## monoclinic hafnium dioxide (P21/c), point defect Mn_Hf, charge -2, 5 unpaired electrons
HSE06 results
interatomic distance r(Mn–O) to the 4th closest O atom: 2.23 Å
k_stretch(Mn–O) for the 4th nearest O: 1.1 eV/Å²
interatomic distance r(Mn–O) to the 5th closest O atom: 2.32 Å
k_stretch(Mn–O) for the 5th nearest O: -0.3 eV/Å²
interatomic distance r(Mn–O) to the 6th closest O atom: 2.32 Å
k_stretch(Mn–O) for the 6th nearest O: -0.1 eV/Å²

## ZnInGaO4 (R3m), Mn on Ga's site, ordered model, neutral, 4 unpaired electrons
GGA-PBEsol results
nearest-neighbor Mn–O distance (2 O atoms): 1.91 Å
Mn–O bond-stretching force constant (2 nearest O neighbours): 7.0 eV/Å²
manganese–oxygen separation for the 3rd to 5th closest neighbouring oxygen atoms: 1.96 Å
k_stretch(Mn–O) for the 3rd–5th nearest O: 4.7 eV/Å²